Relaxed structures from a DFT study of interstitial Ni in Al7BN8 (Cm)

They can include metastable forms and reference structures, such as a clean host or a free molecule. Learned potentials proposed many of the starting structures, and made any amorphous part.

A periodic cell (Al42B6N48Ni, charge +2, atomic moments summing to 1.8 μB), relaxed in r2SCAN with forces of up to 0.24 eV/Å left:
97
Lattice="9.7657 0 0.0055 4.8829 -9.1373 0.0027 -0.0177 0 -10.5579" pbc="T T T"
N 12.9 -6.118 -10.54
N 7.991 -3.088 -10.473
Al 9.872 -3.078 -10.523
Al 4.993 -0.026 -10.545
Al 7.37 -7.718 -9.695
Al 12.248 -7.597 -9.655
Al 7.374 -4.655 -9.685
Al 2.481 -4.627 -9.683
N 5.489 -4.566 -9.65
N 10.389 -4.63 -9.668
Al 2.459 -1.539 -9.668
N 5.492 -7.661 -9.637
N 10.369 -7.617 -9.643
N 5.47 -1.573 -9.624
Al 7.342 -1.574 -9.639
N 10.341 -1.523 -9.624
N 8.022 -4.975 -7.982
N 7.944 -8.004 -7.857
Al 9.858 -7.673 -7.88
Al 4.944 -7.634 -7.877
Al 9.847 -4.672 -7.903
Al 4.877 -4.621 -7.936
Al 4.872 -1.477 -7.887
N 12.813 -7.472 -7.793
N 3.015 -4.721 -7.806
Al 9.836 -1.56 -7.849
N 2.985 -1.491 -7.801
N 7.887 -1.578 -7.749
Al 7.45 -6.483 -7.085
N 5.586 -6.081 -6.989
N 10.612 -6.149 -7.01
B 12.214 -6.121 -6.99
Al 2.44 -3.108 -6.988
N 10.354 -3.117 -7.019
N 5.708 -2.955 -6.957
B 2.444 -0.115 -7.028
N 0.8 -0.027 -7.014
N 5.535 -0.027 -6.981
Al 12.247 -9.042 -6.941
B 7.209 -2.492 -6.791
Ni 6.88 -4.481 -6.404
N 12.737 -6.095 -5.387
N 7.83 -2.951 -5.412
N 2.961 -0.031 -5.407
Al 4.85 -6.124 -5.258
N 7.971 -6.08 -5.308
Al 9.895 -6.101 -5.274
N 3.078 -3.07 -5.257
Al 9.764 -3.041 -5.288
Al 0.107 -0.014 -5.253
Al 4.855 -0.003 -5.268
N 12.876 -9.128 -5.224
Al 4.915 -3.006 -5.18
N 5.485 -7.602 -4.36
Al 7.355 -7.622 -4.36
N 10.35 -7.639 -4.359
Al 2.447 -4.557 -4.358
N 5.535 -4.586 -4.394
N 10.314 -4.549 -4.358
Al 2.459 -1.57 -4.359
N 10.348 -1.56 -4.352
Al 12.236 -7.638 -4.336
N 5.47 -1.487 -4.324
Al 7.338 -1.425 -4.27
Al 7.414 -4.662 -4.174
Al 4.942 -7.653 -2.574
Al 9.831 -7.622 -2.574
Al 4.941 -4.577 -2.571
Al 9.833 -1.533 -2.561
N 12.794 -7.771 -2.507
N 7.914 -7.517 -2.543
Al 9.86 -4.595 -2.547
N 3.033 -4.476 -2.543
N 3.02 -1.683 -2.53
Al 4.93 -1.545 -2.547
N 7.918 -1.419 -2.477
N 7.948 -4.71 -2.44
N 5.705 -6.112 -1.757
B 7.339 -6.159 -1.701
N 10.433 -6.118 -1.72
Al 12.268 -6.121 -1.701
B 2.446 -3.053 -1.718
N 5.541 -3.068 -1.717
N 10.587 -3.059 -1.725
N 0.653 -0.018 -1.715
Al 2.49 -0.034 -1.719
N 5.703 -0.017 -1.732
B 7.329 -0.013 -1.697
Al 7.38 -3.055 -1.648
N 7.86 -6.175 -0.178
N 2.982 -3.074 -0.139
N 7.857 -0.026 -0.101
Al 5.018 -6.123 0.003
Al 9.764 -6.125 -0.01
Al 4.874 -3.066 -0.005
N 3.139 -0.064 -0.006
Al 9.755 -0.026 0.005

A periodic cell (Al42B6N48Ni, charge -2), relaxed in r2SCAN with forces of up to 0.22 eV/Å left:
97
Lattice="9.7657 0 0.0055 4.8829 -9.1373 0.0027 -0.0177 0 -10.5579" pbc="T T T"
Al 9.811 -6.089 -10.526
N 12.942 -6.103 -10.548
N 8.053 -3.005 -10.534
N 3.144 -0.025 -10.548
N 7.986 -6.092 -10.253
N 5.521 -7.677 -9.651
Al 12.304 -7.591 -9.656
Al 2.562 -4.606 -9.661
N 5.51 -4.562 -9.66
N 5.528 -1.553 -9.663
Al 2.525 -1.52 -9.654
Al 7.404 -7.685 -9.604
N 10.437 -7.619 -9.644
N 10.464 -4.582 -9.633
Al 7.392 -4.497 -9.577
Al 7.407 -1.52 -9.648
N 10.414 -1.518 -9.646
Al 9.856 -7.652 -7.88
Al 4.988 -7.635 -7.875
Al 4.978 -4.601 -7.876
Al 9.869 -4.566 -7.874
Al 9.858 -1.562 -7.872
Al 4.978 -1.535 -7.883
N 7.94 -7.811 -7.784
N 12.84 -7.506 -7.81
N 3.074 -4.717 -7.809
N 7.949 -4.399 -7.783
N 7.953 -1.625 -7.835
N 3.067 -1.437 -7.823
N 10.63 -6.117 -7.059
N 5.717 -3.062 -7.055
N 5.586 -6.115 -7.027
Al 7.432 -6.093 -7.03
B 12.256 -6.12 -7.027
Al 2.519 -3.069 -6.99
B 7.374 -3.077 -6.977
N 10.444 -3.065 -6.988
N 0.842 -0.035 -7.04
B 2.487 -0.025 -6.997
N 5.561 -0.023 -7.013
Al 7.403 -0.02 -7.001
N 7.843 -3.067 -5.476
N 8.114 -6.124 -5.354
N 12.783 -6.137 -5.441
N 2.982 -0.035 -5.432
Al 4.903 -6.133 -5.309
Al 9.958 -6.118 -5.296
Al 5.062 -3.064 -5.289
Al 9.721 -3.128 -5.262
N 3.178 -3.05 -5.282
Al 0.126 -0.075 -5.298
Al 4.882 -0.021 -5.296
N 8.02 -0.046 -5.278
N 5.462 -7.665 -4.423
N 10.408 -7.668 -4.386
Al 12.275 -7.682 -4.401
Al 7.364 -7.558 -4.422
Al 2.59 -4.566 -4.411
N 5.465 -4.616 -4.401
N 10.51 -4.599 -4.418
Al 2.498 -1.582 -4.382
Al 7.4 -1.56 -4.383
N 10.374 -1.609 -4.367
N 5.514 -1.515 -4.378
Al 7.371 -4.819 -4.198
N 8.294 -3.917 -2.873
Al 4.894 -7.742 -2.646
N 7.93 -7.746 -2.634
N 12.778 -7.741 -2.556
Al 9.827 -7.626 -2.611
Al 4.983 -4.607 -2.612
Al 10.007 -4.509 -2.628
Al 9.802 -1.607 -2.595
Al 4.971 -1.546 -2.609
B 7.071 -6.363 -2.535
N 3.073 -4.466 -2.537
N 3.077 -1.708 -2.538
N 7.896 -1.24 -2.517
B 12.225 -9.099 -1.778
N 5.603 -6.233 -1.835
N 0.657 -0.076 -1.75
N 5.704 -0.002 -1.756
N 10.457 -6.117 -1.743
Al 12.31 -6.108 -1.719
N 5.57 -3.063 -1.747
B 2.524 -3.046 -1.73
N 10.722 -3.035 -1.713
Al 7.4 -2.853 -1.723
Al 2.498 -0.104 -1.718
Ni 7.965 -5.13 -1.367
N 12.787 -9.122 -0.124
N 3.064 -3.054 -0.12
Al 5.096 -6.136 -0.026
Al 4.939 -3.06 -0.02
Al 9.955 -3.071 0.004
Al 0.031 -0.028 -0.025
Al 5.042 -0.001 -0.003

A periodic cell (Al42B6N48Ni, charge -2, atomic moments summing to 1.1 μB), relaxed in r2SCAN with forces of up to 0.14 eV/Å left:
97
Lattice="9.7657 0 0.0055 4.8829 -9.1373 0.0027 -0.0177 0 -10.5579" pbc="T T T"
Al 9.835 -6.06 -10.512
N 8.03 -2.972 -10.506
N 8.027 -6.08 -10.198
N 5.526 -7.674 -9.661
Al 12.302 -7.584 -9.656
Al 2.572 -4.597 -9.659
N 5.518 -4.565 -9.665
Al 2.52 -1.519 -9.665
N 5.517 -1.543 -9.658
N 10.411 -1.531 -9.661
Al 7.412 -7.674 -9.601
N 10.441 -7.616 -9.645
N 10.491 -4.565 -9.608
Al 7.406 -4.486 -9.585
Al 7.395 -1.496 -9.641
Al 4.994 -7.63 -7.883
Al 9.858 -7.642 -7.884
Al 4.991 -4.6 -7.881
Al 9.87 -4.564 -7.87
Al 9.86 -1.566 -7.888
Al 4.975 -1.531 -7.883
N 7.942 -7.813 -7.77
N 12.844 -7.502 -7.808
N 3.086 -4.717 -7.802
N 7.948 -4.387 -7.765
N 7.952 -1.62 -7.826
N 3.065 -1.437 -7.827
N 5.591 -6.113 -7.026
Al 7.436 -6.094 -7.023
N 10.621 -6.113 -7.041
B 12.262 -6.114 -7.02
Al 2.521 -3.07 -6.996
N 5.719 -3.057 -7.048
B 7.379 -3.063 -6.988
N 10.448 -3.059 -6.986
N 0.837 -0.037 -7.05
B 2.487 -0.031 -7.008
N 5.56 -0.018 -7.015
Al 7.401 -0.013 -7.001
N 7.856 -3.054 -5.477
N 12.79 -6.133 -5.437
N 2.982 -0.051 -5.447
Al 4.913 -6.131 -5.309
N 8.07 -6.113 -5.301
Al 9.936 -6.116 -5.28
N 3.176 -3.061 -5.28
Al 5.051 -3.066 -5.286
Al 9.751 -3.112 -5.262
Al 0.12 -0.071 -5.31
Al 4.881 -0.027 -5.302
N 8.014 -0.038 -5.277
N 5.465 -7.666 -4.433
N 10.387 -7.672 -4.388
Al 12.258 -7.676 -4.401
Al 7.35 -7.609 -4.44
Al 2.58 -4.574 -4.404
N 5.511 -4.619 -4.396
N 10.505 -4.597 -4.416
Al 2.501 -1.587 -4.378
N 10.378 -1.596 -4.37
N 5.515 -1.519 -4.381
Al 7.399 -1.54 -4.371
Al 7.413 -4.64 -4.338
N 8.294 -3.929 -2.901
Al 4.864 -7.769 -2.668
N 7.895 -7.756 -2.662
N 12.757 -7.767 -2.565
Al 9.809 -7.624 -2.607
Al 4.991 -4.619 -2.611
Al 10.011 -4.507 -2.61
Al 4.984 -1.559 -2.603
Al 9.8 -1.607 -2.595
N 3.082 -4.471 -2.542
N 3.09 -1.712 -2.544
N 7.889 -1.261 -2.508
B 7.03 -6.434 -2.363
N 5.533 -6.268 -1.854
B 12.214 -9.113 -1.784
N 0.649 -0.079 -1.754
N 5.692 -0.009 -1.757
N 10.463 -6.133 -1.743
Al 12.312 -6.119 -1.728
N 5.573 -3.081 -1.747
B 2.528 -3.041 -1.731
N 10.731 -3.022 -1.721
Al 7.408 -2.9 -1.704
Al 2.488 -0.116 -1.727
Ni 8.067 -5.187 -1.403
N 12.783 -9.11 -0.125
N 3.075 -3.052 -0.129
Al 9.918 -9.132 0
Al 5.082 -6.134 -0.031
N 12.953 -6.097 0.006
Al 4.949 -3.057 -0.02
Al 9.927 -3.101 -0.016
Al 0.027 -0.035 -0.028
N 3.155 -0.015 0

A periodic cell (Al42B6N48Ni, charge -3, atomic moments summing to 0.4 μB), relaxed in r2SCAN with forces of up to 0.20 eV/Å left:
97
Lattice="9.7657 0 0.0055 4.8829 -9.1373 0.0027 -0.0177 0 -10.5579" pbc="T T T"
Al 9.827 -6.083 -10.519
N 12.936 -6.078 -10.537
Al 4.891 -3.061 -10.55
N 8.063 -3.006 -10.532
N 3.141 -0.05 -10.534
N 8 -6.099 -10.254
N 5.524 -4.576 -9.669
N 5.539 -1.543 -9.668
N 5.523 -7.676 -9.649
Al 7.409 -7.693 -9.599
N 10.439 -7.621 -9.642
Al 12.308 -7.581 -9.649
N 10.482 -4.577 -9.635
Al 2.601 -4.534 -9.619
Al 7.4 -4.503 -9.575
Al 2.563 -1.587 -9.612
Al 7.413 -1.523 -9.641
N 10.43 -1.521 -9.647
Al 9.846 -7.664 -7.876
Al 4.981 -7.621 -7.87
Al 4.933 -4.566 -7.892
Al 9.891 -4.575 -7.874
Al 4.929 -1.572 -7.897
Al 9.88 -1.556 -7.872
N 7.934 -7.769 -7.776
N 12.837 -7.547 -7.806
N 7.966 -4.398 -7.783
N 7.967 -1.635 -7.83
N 3.033 -1.301 -7.755
N 3.046 -4.847 -7.748
Al 2.568 -3.069 -7.095
B 7.37 -9.126 -6.982
B 12.254 -6.16 -7.011
N 5.576 -6.091 -7.032
Al 7.424 -6.072 -7.026
N 10.615 -6.144 -7.048
N 5.742 -3.061 -7.044
B 7.389 -3.075 -6.979
N 10.471 -3.066 -7.004
N 0.825 -0.011 -7.032
N 5.551 -0.046 -7.019
Al 7.394 -0.043 -6.998
N 7.863 -3.069 -5.476
N 12.779 -6.166 -5.418
N 2.979 -0.004 -5.409
Al 4.898 -6.129 -5.312
N 8.104 -6.119 -5.346
Al 9.947 -6.126 -5.295
N 3.177 -3.052 -5.328
Al 5.059 -3.065 -5.296
Al 9.744 -3.124 -5.285
Al 0.117 -0.064 -5.298
N 8.011 -0.051 -5.268
Al 4.878 -0.026 -5.298
N 5.456 -7.66 -4.416
N 10.401 -7.673 -4.378
Al 12.269 -7.689 -4.383
Al 7.359 -7.547 -4.402
Al 2.587 -4.569 -4.444
N 5.466 -4.612 -4.399
N 10.505 -4.6 -4.429
Al 2.499 -1.579 -4.418
Al 7.403 -1.571 -4.38
N 10.373 -1.603 -4.379
N 5.517 -1.521 -4.377
Al 7.368 -4.814 -4.2
N 8.282 -3.923 -2.869
Al 4.891 -7.739 -2.641
N 7.926 -7.743 -2.612
Al 9.823 -7.626 -2.603
Al 4.975 -4.603 -2.611
N 3.068 -4.473 -2.578
Al 10.001 -4.507 -2.64
N 3.073 -1.697 -2.582
Al 9.804 -1.602 -2.604
Al 4.965 -1.55 -2.609
N 12.777 -7.744 -2.539
B 7.066 -6.361 -2.525
N 7.897 -1.244 -2.513
B 12.23 -9.099 -1.765
N 5.595 -6.231 -1.83
B 2.524 -3.042 -1.769
N 0.658 -0.077 -1.75
N 5.703 -0.004 -1.752
N 10.457 -6.112 -1.745
Al 12.312 -6.093 -1.714
N 5.564 -3.062 -1.735
N 10.709 -3.031 -1.738
Al 7.395 -2.857 -1.714
Al 2.502 -0.117 -1.711
Ni 7.97 -5.131 -1.363
N 3.048 -3.053 -0.249
N 12.795 -9.12 -0.122
Al 5.087 -6.136 -0.022
Al 9.972 -3.069 -0.002
Al 0.044 -0.033 -0.019
Al 5.037 -0.003 0.002

A periodic cell (Al42B6N48Ni, charge -3, atomic moments summing to 1.5 μB), relaxed in r2SCAN with forces of up to 0.18 eV/Å left:
97
Lattice="9.7657 0 0.0055 4.8829 -9.1373 0.0027 -0.0177 0 -10.5579" pbc="T T T"
Al 9.855 -6.051 -10.512
N 12.936 -6.074 -10.534
Al 4.902 -3.06 -10.546
N 8.041 -2.97 -10.503
N 3.135 -0.037 -10.544
N 8.044 -6.085 -10.21
N 5.526 -7.675 -9.656
N 5.534 -4.58 -9.672
N 5.528 -1.531 -9.665
N 10.424 -1.538 -9.663
Al 7.416 -7.678 -9.6
N 10.444 -7.612 -9.641
Al 12.308 -7.576 -9.648
N 10.511 -4.562 -9.608
Al 2.615 -4.526 -9.615
Al 7.415 -4.493 -9.589
Al 2.556 -1.581 -9.628
Al 7.399 -1.498 -9.633
Al 9.846 -7.661 -7.879
Al 4.98 -7.618 -7.877
Al 4.935 -4.56 -7.898
Al 9.892 -4.57 -7.869
Al 4.922 -1.573 -7.9
Al 9.881 -1.559 -7.886
N 7.932 -7.768 -7.765
N 12.834 -7.544 -7.8
N 7.965 -4.39 -7.771
N 7.966 -1.633 -7.821
N 3.026 -1.301 -7.766
N 3.048 -4.852 -7.738
Al 2.573 -3.071 -7.1
B 7.367 -9.131 -6.993
B 12.253 -6.159 -7
N 5.574 -6.088 -7.034
Al 7.42 -6.071 -7.021
N 10.601 -6.143 -7.032
N 5.747 -3.058 -7.037
B 7.392 -3.063 -6.995
N 10.476 -3.058 -7.001
N 0.821 -0.011 -7.04
N 5.547 -0.047 -7.02
Al 7.389 -0.04 -6.998
N 7.874 -3.055 -5.481
N 12.785 -6.167 -5.408
N 2.978 -0.017 -5.423
Al 4.909 -6.127 -5.312
N 8.058 -6.107 -5.294
Al 9.924 -6.122 -5.278
N 3.176 -3.058 -5.325
Al 5.048 -3.065 -5.295
Al 9.77 -3.113 -5.284
Al 0.11 -0.065 -5.31
N 8.004 -0.05 -5.266
Al 4.877 -0.033 -5.302
N 5.457 -7.663 -4.426
N 10.379 -7.675 -4.379
Al 12.249 -7.691 -4.386
Al 7.343 -7.597 -4.419
Al 2.58 -4.574 -4.443
N 5.51 -4.613 -4.394
N 10.502 -4.6 -4.422
Al 2.502 -1.581 -4.413
Al 7.402 -1.557 -4.363
N 10.376 -1.595 -4.38
N 5.519 -1.526 -4.377
Al 7.412 -4.629 -4.34
N 8.293 -3.922 -2.907
Al 4.864 -7.768 -2.659
N 12.757 -7.766 -2.551
N 7.891 -7.747 -2.641
Al 9.803 -7.628 -2.597
Al 4.989 -4.61 -2.607
N 3.078 -4.481 -2.585
Al 10.01 -4.503 -2.618
N 3.085 -1.7 -2.586
Al 4.976 -1.558 -2.601
Al 9.794 -1.616 -2.603
N 7.887 -1.262 -2.5
B 7.024 -6.424 -2.35
N 5.529 -6.264 -1.851
B 12.219 -9.109 -1.766
N 10.471 -6.13 -1.75
B 2.534 -3.038 -1.768
N 0.649 -0.088 -1.758
N 5.694 -0.01 -1.751
Al 12.323 -6.105 -1.717
N 5.571 -3.074 -1.733
N 10.729 -3.019 -1.745
Al 7.408 -2.907 -1.696
Al 2.492 -0.125 -1.723
Ni 8.077 -5.183 -1.406
N 3.062 -3.048 -0.25
N 12.794 -9.109 -0.121
Al 9.915 -9.129 0.005
Al 5.081 -6.135 -0.027
Al 9.945 -3.104 -0.024
Al 0.044 -0.04 -0.023

A periodic cell (Al105B15N120Ni, charge +2, atomic moments summing to 1.7 μB), relaxed in r2SCAN with forces of up to 0.10 eV/Å left:
241
Lattice="9.7746 -9.1373 5.2844 -9.7746 -9.1373 -5.2844 4.8652 -9.1373 -10.5552" pbc="T T T"
Al 0.029 -22.856 -13.123
Al 0.029 -19.785 -13.123
N -1.911 -19.676 -13.082
N -1.849 -16.862 -13.063
Al 0.064 -16.757 -13.133
Al -4.824 -16.681 -13.132
Al 0.071 -13.691 -13.129
N 0.778 -21.32 -12.287
N 0.629 -18.275 -12.266
N -4.227 -15.197 -12.257
N 0.812 -15.23 -12.286
B -2.426 -18.193 -12.239
Al -2.389 -15.206 -12.249
N 2.987 -15.289 -10.751
N 2.957 -21.321 -10.677
N -1.911 -18.258 -10.664
N -1.9 -12.183 -10.664
N 3.12 -24.346 -10.535
Al 0.089 -21.32 -10.533
Al 4.86 -21.32 -10.535
Al -0.013 -18.27 -10.544
N 3.12 -18.294 -10.536
Al -4.894 -15.213 -10.545
N -1.758 -15.22 -10.52
Al 0.107 -15.239 -10.533
Al -0.011 -12.183 -10.545
N 3.144 -12.183 -10.478
Al 2.475 -13.791 -9.774
Al 2.475 -10.574 -9.774
N 5.558 -13.748 -9.695
N 5.558 -10.617 -9.695
N 5.484 -25.912 -9.62
Al 2.47 -22.863 -9.638
N 5.487 -22.816 -9.621
N 0.585 -19.777 -9.634
Al 2.471 -19.778 -9.639
N 5.487 -19.825 -9.621
N 0.614 -16.772 -9.626
Al 2.493 -16.812 -9.647
N -4.281 -16.715 -9.622
Al -2.401 -16.705 -9.628
N 5.484 -16.728 -9.62
N -4.271 -13.724 -9.625
Al -2.399 -13.728 -9.637
N 0.621 -13.682 -9.614
N 0.621 -10.684 -9.614
N 3.23 -14.004 -8.036
Ni 3.348 -12.183 -7.955
N 3.229 -10.362 -8.035
Al 0.054 -19.815 -7.853
Al 0.069 -16.754 -7.85
Al 5.165 -13.872 -7.915
Al 0.049 -13.762 -7.854
Al -4.817 -13.692 -7.854
Al -4.817 -10.672 -7.854
Al 0.049 -10.603 -7.854
Al 5.165 -10.494 -7.915
N 3.027 -22.947 -7.795
Al 4.947 -22.837 -7.844
N 7.93 -22.71 -7.784
N 7.929 -19.931 -7.784
Al 4.947 -19.804 -7.844
Al 9.845 -19.812 -7.844
N 3.027 -19.693 -7.795
N 3.037 -16.976 -7.793
Al 4.951 -16.822 -7.847
Al 9.839 -16.747 -7.849
N -1.845 -16.62 -7.788
N 7.925 -16.641 -7.778
N -1.837 -13.82 -7.789
N 7.863 -13.827 -7.797
N -6.73 -10.786 -7.803
N -1.838 -10.545 -7.789
N 3.037 -7.39 -7.792
N 5.384 -12.183 -7.054
N 0.644 -21.32 -6.99
Al 2.484 -21.32 -6.97
N 5.713 -21.32 -6.998
B 7.341 -21.32 -6.991
N 10.441 -21.32 -6.965
N 0.812 -18.287 -7.014
B 2.458 -18.313 -7.013
N 5.548 -18.306 -6.973
Al 7.385 -18.297 -6.964
N 10.586 -18.274 -7.001
Al 2.519 -15.373 -6.981
N 5.746 -15.322 -6.967
B 7.348 -15.31 -6.954
N -4.058 -15.225 -7.011
B -2.438 -15.238 -6.983
N 0.681 -15.232 -6.981
N 10.403 -15.229 -6.982
B -7.302 -12.182 -7.02
N -4.224 -12.182 -6.995
Al -2.396 -12.183 -6.975
Al 7.346 -12.183 -6.995
N -4.058 -9.14 -7.011
B -2.438 -9.128 -6.983
N 0.681 -9.134 -6.98
Al 2.518 -8.992 -6.98
N 5.746 -9.044 -6.967
N 0.759 -12.183 -6.867
B 2.101 -12.182 -6.416
N 12.761 -18.214 -5.466
N 2.983 -18.287 -5.39
N -1.913 -15.226 -5.396
N 7.864 -15.245 -5.379
N -6.765 -12.183 -5.424
N -1.913 -9.14 -5.396
N 2.984 -6.078 -5.389
N 3.138 -21.32 -5.251
Al 0.13 -18.282 -5.256
Al 4.88 -18.29 -5.26
Al -0.018 -15.241 -5.267
Al 9.761 -15.233 -5.26
Al -4.876 -12.183 -5.282
Al 4.862 -12.183 -5.255
N 7.962 -12.183 -5.271
N -6.621 -9.114 -5.269
Al -4.753 -9.122 -5.259
Al -0.019 -9.125 -5.266
Al 0.131 -6.084 -5.256
Al 5.012 -21.32 -5.245
N 8.017 -18.283 -5.235
Al 9.881 -18.265 -5.249
Al 5.005 -15.251 -5.233
N 3.124 -15.229 -5.249
N -1.827 -12.183 -5.221
N 2.892 -12.183 -5.235
N 3.124 -9.136 -5.248
Al 5.005 -9.114 -5.233
Al -0.011 -12.183 -5.095
N 0.615 -19.826 -4.359
Al 2.494 -19.836 -4.362
Al 7.374 -19.775 -4.353
Al -2.394 -16.79 -4.372
N 0.617 -16.727 -4.359
Al 2.497 -16.748 -4.354
Al 12.267 -16.691 -4.362
N 5.467 -13.679 -4.365
Al 7.364 -13.682 -4.36
N 5.468 -10.686 -4.365
Al 7.365 -10.684 -4.36
Al -7.212 -10.625 -4.413
Al -7.268 -7.641 -4.358
N -4.27 -7.582 -4.356
Al -2.393 -7.575 -4.372
N 0.618 -7.638 -4.359
Al 2.497 -7.617 -4.354
N 0.615 -4.54 -4.359
Al 2.495 -4.529 -4.362
N 5.503 -19.779 -4.34
N 5.493 -16.788 -4.338
Al 7.374 -16.798 -4.343
N 10.389 -16.731 -4.341
Al 2.445 -13.828 -4.254
N -4.305 -13.69 -4.348
Al -2.433 -13.693 -4.341
N 0.579 -13.745 -4.318
N 10.359 -13.727 -4.349
N -4.305 -10.676 -4.348
Al -2.432 -10.673 -4.341
N 0.579 -10.621 -4.318
Al 2.445 -10.538 -4.254
Al 0.073 -16.757 -2.583
Al 4.958 -16.743 -2.561
Al 9.843 -16.749 -2.566
Al 4.958 -13.718 -2.561
Al 9.828 -13.689 -2.569
Al 4.958 -10.647 -2.562
Al 0.073 -7.608 -2.583
Al 4.958 -7.622 -2.562
Al 0.084 -4.582 -2.587
N -1.847 -16.862 -2.539
N 7.93 -16.883 -2.503
N 3.043 -16.622 -2.514
N 3.039 -13.84 -2.476
Al 0.044 -13.706 -2.531
N -1.864 -13.577 -2.511
N 7.908 -13.58 -2.522
N -1.864 -10.79 -2.511
N 7.908 -10.786 -2.522
Al 0.044 -10.66 -2.531
N 3.039 -10.525 -2.476
N 3.044 -7.743 -2.514
N -1.847 -7.503 -2.538
N -1.832 -4.691 -2.519
N 3.044 -4.442 -2.518
N 0.833 -3.045 -1.751
N 0.672 -18.266 -1.734
Al 2.508 -18.271 -1.707
Al -2.395 -15.226 -1.702
N 0.822 -15.234 -1.718
B 2.457 -15.237 -1.682
N 5.546 -15.229 -1.707
Al 7.387 -15.227 -1.692
N 10.587 -15.217 -1.73
B 12.232 -15.19 -1.729
B -2.445 -12.183 -1.706
N 0.651 -12.183 -1.702
Al 2.494 -12.182 -1.673
N 5.7 -12.182 -1.731
B 7.332 -12.183 -1.713
Al -2.394 -9.14 -1.702
N 0.823 -9.131 -1.718
B 2.457 -9.129 -1.682
N 5.546 -9.137 -1.707
Al 7.387 -9.139 -1.692
B -2.414 -6.127 -1.74
N 0.671 -6.099 -1.734
Al 2.508 -6.094 -1.707
Al -2.36 -3.045 -1.708
N 2.984 -15.228 -0.103
N 7.864 -12.183 -0.121
N 2.983 -9.137 -0.103
Al 0.023 -18.252 -0.025
Al 0.132 -15.223 0.036
Al 4.886 -15.223 0.013
N 8.029 -15.226 0.03
N 3.143 -12.183 0.04
Al 5.02 -12.183 0.035
Al 9.764 -12.183 0.008
Al 0.132 -9.143 0.036
Al 4.886 -9.143 0.013
N 8.028 -9.14 0.03
Al 0.024 -6.113 -0.025
N 3.153 -6.114 0.015
Al 5.021 -6.106 0.025
Al 0.193 -3.045 0.006
Al 2.503 -13.67 0.931
N 5.509 -13.729 0.932
Al 7.389 -13.734 0.917
Al 2.503 -10.696 0.931
N 5.508 -10.637 0.932
Al 7.389 -10.631 0.917
Al 2.506 -7.587 0.926
N 5.504 -7.647 0.929
Al 2.562 -4.603 0.871
Al 9.858 -10.646 2.698
N 7.942 -10.537 2.765
B 7.36 -9.101 3.544
